Simulation summary

HSE06 on r²SCAN+rVV10 geometries gives a substrate-free ZrO₂ film 6 cation layers thick, cut parallel to the (001) plane of the tetragonal P42/nmc crystal (indexed on a 3.6 × 3.6 × 5.2 Å cell, at +3% biaxial strain, bare, held to its symmetry) (remark: this method missed its lab check; keeps its phase only while its symmetry is held; the k-mesh can miss a band edge) a bulk-referenced ionization potential (average of the two surfaces) of 8.42 eV.

r²SCAN+rVV10 predicts that a slab model of the orthorhombic Pca21 HfO₂ (111) surface (free-standing, 5 cation layers) (polar axis c, with 3 H2O taken up on each face and 1 × (H⁺ taken off on the positive face and H⁺ added on the negative face) per 45 Å² cell) (remark: not checked against measurements; sensitive to the arrangement of H; the k-mesh can miss a band edge) has an ionization energy at the positive polar face of 6.93 eV, an ionization energy of the negative polar surface of 5.96 eV, a χ (P⁺ surface) of 2.06 eV, a depth of the conduction band minimum below the vacuum level of the negative polar face of 1.09 eV and a calculated band gap (counting any surface states) of 4.87 eV.

one-shot HSE06 on r²SCAN+rVV10 orbitals and geometries gives a free-standing (111) film of 5 cation layers cut from monoclinic (P21/c) Hf0.5Zr0.5O2 (Hf and Zr in alternate planes, with 3 H2O taken up on each face per 49 Å² cell) (remark: not checked against measurements; sensitive to the arrangement of H; the k-mesh can miss a band edge) an ionisation energy on the higher-vacuum-level side of 7.48 eV, an IP (surface with the lower vacuum level) of 7.44 eV, an electron affinity (EA) at the higher-vacuum-level face of 1.88 eV, an electron affinity (EA) on the lower-vacuum-level side of 1.84 eV and a calculated band gap (counting any surface states) of 5.60 eV.